{"compound": "gaseous WCl5(NHtBu)⁻", "system": "doublet, anion of: (tert-butylamido)pentachlorotungsten", "method": "ωB97X-D3(BJ)", "shortest center-to-ligand W-Cl distance [angstrom]": 2.342, "longest W(center)–Cl(ligand) distance [angstrom]": 2.409, "d(W–N) [angstrom]": 1.929, "minimum Cl-W-Cl angle [degrees]": 87, "largest ∠Cl–W–Cl [degrees]": 179, "smallest Cl–W–N bond angle [degrees]": 85}